Calculations on Sn-site Pb (3-fold site) in AgTlSn2Cl6 (silver thallium tin chloride) (P1, #1) (1 out of 6) with DD-r²SCANH yield a calculated largest eigenvalue gap in the neighborhood of the Fermi level of 4.236 eV and a calculated HOMO-LUMO gap of 4.236 eV.